Simulation summary

- Ca₄AuBi₂ in R-3m: r2SCAN+rVV10 L* 69, a* (CIELAB colour) -2, b* (CIELAB color) -15, CIELAB chroma C* 15
- TbPdTl in P-62m: r2SCAN meta-GGA DOS at the Fermi level (SOC included) 0.72 per eV per atom
- YIr₄In in F-43m, 193Ir Mössbauer spectroscopy: r2SCAN meta-GGA Ir Mössbauer shift δ (w.r.t. Ir metal) 0.54 mm/s
- Cs2In2(Te4O10)(TeO3)2 in P-1: r2SCAN meta-GGA incompressibility 33 GPa
- C10H5Cl4NS2 in P21: r2SCAN+rVV10 ΔE(VB1–VB2) 0.12 eV
- VSi₂O₆ in Pbca: r2SCAN+U slope of E_g versus pressure 6.0 meV/GPa, theoretical bandgap volume deformation potential α_V -0.78 eV, theoretical direct-gap volume deformation potential a_V -0.82 eV, log-log slope of magnetic moment versus volume -0.15, bulk modulus under hydrostatic loading 130 GPa
- Rb₄PbPa₃O₁₂ in Im-3m: r2SCAN meta-GGA interband contribution to ε_2 at 3 eV 0.93, interband contribution to ε_2 at 5 eV 4.5
- Y₂PtSe in R-3m: r2SCAN meta-GGA number of electrons in occupied 4d states per Y atom 1.9, occupied Y 4d band centre relative to E_F -3.01 eV, number of electrons in occupied 5d states per Pt atom 9.0, occupied Pt 5d band centre relative to E_F -3.62 eV, number of electrons in occupied 4p states per Se atom 4.7, occupied Se 4p band centre relative to E_F -4.08 eV
- C10H16CdN2O4S4 in P-1: r2SCAN+rVV10 elastic constant C44 5.8 GPa, elastic constant C55 8.1 GPa, elastic constant C66 5.7 GPa, elastic constant C14 2.2 GPa, elastic constant C15 0.4 GPa, elastic constant C16 2.1 GPa
- Ti₂Ni₂SnSb in I-42d: r2SCAN meta-GGA real part ε_1 of the complex permittivity for 633 nm light 20, imaginary permittivity ε″ at 633 nm 21
- In₂WO₆ in P4₂/mnm: r2SCAN meta-GGA elastic constant C11 242 GPa, elastic constant C12 176 GPa, elastic constant C13 138 GPa, elastic constant C33 390 GPa, elastic constant C44 71.9 GPa, elastic constant C66 167 GPa
- WMoSn in I4/mmm: r2SCAN meta-GGA volume per atom 19 Å³ per atom
- Mg₂ScWO₆ in P1: r2SCAN+U slope of E_g versus pressure -5.3 meV/GPa, theoretical bandgap volume deformation potential α_V 0.92 eV, theoretical direct-gap volume deformation potential a_V 0.27 eV, log-log slope of magnetic moment versus volume 0.17, bulk modulus under hydrostatic loading 173 GPa
- K₄La₃PuO₈ in R-3m: r2SCAN shifted to the HSE06 gap theoretical absorption onset relative to the band gap 0.14 eV, direct absorption onset at α = 10 μm⁻¹ 6.15 eV, α at 589 nm (direct transitions only) 0.00 per μm, η_max of an ideal 0.5 μm thick solar cell (direct transitions only) 7.2 %
- Sc6PdBi2 in P-62m: r2SCAN meta-GGA (remark: metallic, and in good metals electrons carry most of the heat) B/G 1.84, speed of sound (longitudinal) 4.49 km/s, transverse elastic wave velocity v_t 2.52 km/s, average acoustic velocity 2.81 km/s, Θ_D 292 K, glass limit of κ_lat 0.65 W/m-K
- YAu2Zn3 in P6/mmm: r2SCAN meta-GGA real part ε_1 of the complex permittivity for 633 nm light -6.0, imaginary permittivity ε″ at 633 nm 7.9
- Hf₄IrPt₃ in Pmm2: r2SCAN meta-GGA Hf 5d partial density of states at the Fermi level per eV per Hf atom 0.80, Ir 5d partial density of states at the Fermi level per eV per Ir atom 0.24, Pt 5d partial density of states at the Fermi level per eV per Pt atom 0.12
- Ca₄YSe₅ in I4/mmm: r2SCAN+rVV10 shear modulus μ 40.2 GPa, Young's modulus E 98.6 GPa, Poisson's ratio (μ) 0.23, theoretical density 4.25 g/cm^3, bulk modulus under hydrostatic loading 60.0 GPa, elastic anisotropy index Aᵁ 0.67
- LaZnSi2 in I41/amd: r2SCAN meta-GGA average La Bader charge 1.41 e, average Zn Bader charge 0.05 e, average Si Bader charge -0.73 e
- HfTa₂Ga₂ in P4/mbm: r2SCAN meta-GGA average Hf Bader charge 1.20 e, average Ta Bader charge 0.51 e, average Ga Bader charge -1.11 e
- Ca₂Au₄InGe₃ in P-4m2: r2SCAN meta-GGA unscreened intraband plasma energy 5.29 eV, lowest principal unscreened plasma frequency 5.14 eV, lowest volume plasmon energy E_p 12.47 eV, quasi-static Q_LSPR (−ε_1/ε_2) at 633 nm 0.36, opaque-surface solar absorptance α_sol 38 %, T_lum (film thickness 10 nm) 37 %
- Ba₂MgAu₄In₃ in P-4m2: r2SCAN meta-GGA interband contribution to ε_2 at 0.5 eV 48, interband contribution to ε_2 at 0.75 eV 34, interband contribution to ε_2 at 1 eV 31, interband contribution to ε_2 at 1.25 eV 27, interband contribution to ε_2 at 1.5 eV 24, interband contribution to ε_2 at 2 eV 17
- Ac6CrSi2S14 in P1: r2SCAN+rVV10 heat of formation -2.0 eV atom⁻¹
- Ba₂Ni₂Cu in R-3m: r2SCAN+rVV10 modulus of the nickel nuclear quadrupole coupling e²Qq/h 26.5 MHz, highest nuclear quadrupole resonance frequency of nickel 13.3 MHz, zz component of the Cu electric-field-gradient tensor in its principal axis system 6.18 ×10²¹ V/m², asymmetry parameter of the electric field gradient at Cu 0.00, modulus of the copper nuclear quadrupole coupling e²Qq/h 32.9 MHz, highest nuclear quadrupole resonance frequency of copper 16.4 MHz
- Mg₂CrV₃O₈ in R-3: HSE06 hybrid DFT theoretical bandgap 2.8 eV
- Fe₅Pt₆Zn in C2/m: r2SCAN meta-GGA zz component of the Zn electric-field-gradient tensor in its principal axis system -1.57 ×10²¹ V/m², asymmetry parameter of the electric field gradient at Zn 0.48, modulus of the zinc nuclear quadrupole coupling e²Qq/h 4.63 MHz, highest nuclear quadrupole resonance frequency of zinc 1.33 MHz
- Sr₃Pr₂UP₆ in C2/m: r2SCAN+rVV10 conduction-band effective mass along b 6.3 m0, electron m* at 15° relative to the a axis 7.6 m0, m_e* at 15° from the ab-plane normal 8.8 m0
- NaHg₃F₈ in Pm-3m: r2SCAN meta-GGA heat of formation -1.7 eV atom⁻¹
- Ag₅Au₆Zn in Cmmm: r2SCAN meta-GGA R at λ = 450 nm 43 %, R at λ = 550 nm 85 %, R at λ = 633 nm 91 %, R at λ = 650 nm 92 %
- NbAg2Zn3 in P4/mmm: r2SCAN meta-GGA unscreened intraband plasma energy 6.22 eV, lowest principal unscreened plasma frequency 5.26 eV, lowest volume plasmon energy E_p 12.33 eV, quasi-static Q_LSPR (−ε_1/ε_2) at 633 nm 0.29, opaque-surface solar absorptance α_sol 35 %, T_lum (film thickness 10 nm) 28 %
- SrCuF4 in I41/a: r2SCAN meta-GGA incompressibility 66 GPa
- GeSb₂Se₄ in R3m: r2SCAN+rVV10 heat of formation -0.2 eV atom⁻¹